tetragonal magnesium indium aluminum telluride (MgInAlTe4) (I-4, No. 82), Al vacancy, in the growth that favours it most by r²SCAN+rVV10 with HSE06 band edges => formation energy in the +3 charge state with the Fermi level at the valence band maximum 1.13 eV, formation energy in the +2 charge state with the Fermi level at the valence band maximum 1.40 eV, formation energy in the +1 charge state with the Fermi level at the valence band maximum 1.75 eV, formation energy in the 0 charge state with the Fermi level at the valence band maximum 2.22 eV, formation energy in the -1 charge state with the Fermi level at the valence band maximum 3.06 eV, formation energy in the -2 charge state with the Fermi level at the valence band maximum 4.33 eV
pre-perovskite TiPbO3, Tl dopant on a Pb site by DD-RSH-CAM => ε(1+/1-) − E_v 1.55 eV, E_c − ε(1+/1-) 2.79 eV
orthorhombic SrSF (Cmce, No. 64) by r²SCAN with HSE06 band edges => Fermi-level limit for hole doping measured upward from the top of the valence band -1.03 eV, n-type pinning energy below the conduction band minimum 1.64 eV
orthorhombic intermetallic SrAu2 (Imma, No. 74), (101) surface, terminated by 2 Au over Sr by r²SCAN => tensile surface stress τ averaged over in-plane directions 0.6 N/m